DFT results

With DFT (LDA), we obtain for Mg<sub>2</sub>ScSn (space group No. 123) (at 4 gigapascals) (remark: without LO-TO splitting) a top zone-centre optical mode of 303 cm⁻¹.